Simulation summary

TiCd [P4/nmm] by PBEsol => lattice constant a 2.857 Å, lattice constant c 8.912 Å, density 7.318 g/cm³, mean distance to the nearest neighbour 2.833 Å; vs measured: a = 2.904, c = 8.954 Å (B11)